Calculated properties

Li6BiSb [P4/mmm, #123] was studied in DFT-LDA, where its E_mix (ref. Li3Sb and Li3Bi, both Fm-3m) equals 1.497 meV per atom. Li12BiSb3 [Pm-3m] was studied in PBEsol+D3(BJ) (remark: doubtful: it includes the strain energy of another functional's geometry), where its E_mix (ref. Li3Sb and Li3Bi, both Fm-3m) equals 1.098 meV per atom.